Simulation summary

HSE gives the titanium interstitial (Ti_i) in α-aluminium oxide (R-3c) (remark: a lower state may be missing; a charge may not be stable; this method missed its lab check) a lowest stable charge of -4 e. r2SCAN with HSE06 band edges gives tantalum-site phosphorus (P_Ta) in ferroelectric lithium metatantalate (remark: a further charge may be stable) a lowest stable charge of -2 e.